DFT results

NiAl (Pm-3m, no. 221), step running along the [1-10] direction on the (110) facet, unreconstructed single-layer step, vicinal (5 5 -1) surface, terrace width 14.3 Å, second most stable edge termination in PBEsol at mid-range chemical potentials, lowest-coordinated atom Ni (CN 7), deficit of 0.5 Al atoms per period relative to bulk and terraces | r2SCAN+rVV10 on rescaled PBEsol geometries (remark: this method missed its lab check) | step formation energy per period (chemical potentials midway between the pure elements' limits) 971 meV | step formation energy per length (chemical potentials midway between the pure elements' limits) 240.4 meV/Å | step formation energy per period (Ni-rich, at pure Ni's chemical potential) 627 meV | step formation energy per period (Al-rich, at pure Al's chemical potential) 1316 meV
Mo (Im-3m, no. 229), step running along the [-111] direction on the (211) facet, one atomic layer in height, derived from (734) without reconstruction, steps separated by terraces of width 15.5 Å | r2SCAN+rVV10 on rescaled PBEsol geometries (remark: this method missed its lab check) | step formation energy per period 213 meV | step formation energy per length 78.1 meV/Å
Al (Fm-3m), step along [010] on the (100) surface, unreconstructed, one layer high, from the vicinal (301) surface with terraces 6.0 Å wide | RPBE on rescaled PBEsol geometries (remark: the same calculation in r2SCAN+rVV10 missed its lab check) | step formation energy per period 187 meV | step formation energy per length 46.0 meV/Å
RuAl (Pm-3m), step along [011] on the Al-ended (100) surface, unreconstructed, one layer high, from the vicinal (5 -1 1) surface with terraces 10.5 Å wide, lowest-energy edge termination in PBEsol at midway chemical potentials, whose least coordinated atom is Al with 6 neighbours, stoichiometric | r2SCAN+rVV10 on rescaled PBEsol geometries (remark: this method missed its lab check) | step formation energy per period 1461 meV | step formation energy per length 346.7 meV/Å
CoSi2, open [11-2] step on the (111) surface, fluorite structure, unreconstructed, full Si-Co-Si trilayer termination, stoichiometric single-layer step on vicinal (153), terrace width 5.6 Å, second most stable edge in PBEsol at midpoint chemical potentials, lowest-coordinated edge atom 5-fold Si | r2SCAN+rVV10 on rescaled PBEsol geometries (remark: this method missed its lab check) | step formation energy per period 1915 meV | step formation energy per length 294.7 meV/Å
NiSi2, close-packed B-type step (triangular microfacet) on the (111) surface, fluorite structure, unreconstructed, terrace ending in a whole Si-Ni-Si layer, one layer high, from the vicinal (221) surface with terraces 11.0 Å wide, second lowest-energy edge termination in PBEsol at midway chemical potentials, whose least coordinated atom is Ni with 4 neighbours, with 1 fewer Si atom per period than the crystal and its terraces would have | LDA on rescaled PBEsol geometries (remark: the same calculation in r2SCAN+rVV10 missed its lab check) | step formation energy per period (chemical potentials midway between the pure elements' limits) 944 meV | step formation energy per length (chemical potentials midway between the pure elements' limits) 249.1 meV/Å | step formation energy per period (Ni-rich, at pure Ni's chemical potential) 599 meV | step formation energy per period (Si-rich, at pure Si's chemical potential) 1290 meV
Cu (Fm-3m), A step (close-packed, with a square microfacet) on the (111) surface, unreconstructed, one layer high, from the vicinal (557) surface with terraces 12.4 Å wide | DFT (PBEsol) (remark: the same calculation in r2SCAN+rVV10 missed its lab check) | step formation energy per period 314 meV | step formation energy per length 124.3 meV/Å
TiN (Fm-3m, no. 225), close-packed ledge of type B (triangular microfacet) on the (111) surface, N-terminated,, (221) vicinal, 8.6 Å terraces, step height 1 layer, no reconstruction, 2nd-lowest-energy edge termination (PBEsol, midpoint μ), min. CN = 2 at N, N excess 0.33 atoms/period vs bulk + terraces | RPBE on rescaled PBEsol geometries (remark: the same calculation in r2SCAN+rVV10 missed its lab check; a single point with large forces left, so relaxing it would change the energy; may include a rearrangement that the flat terrace's cell can't make; the unreconstructed terrace may be unstable against steps) | step formation energy per period (chemical potentials midway between the pure elements' limits) 1910 meV | step formation energy per length (chemical potentials midway between the pure elements' limits) 630.9 meV/Å | step formation energy per period (Ti-rich, at pure Ti's chemical potential) 2421 meV | step formation energy per period (N-rich, at pure N's chemical potential) 1398 meV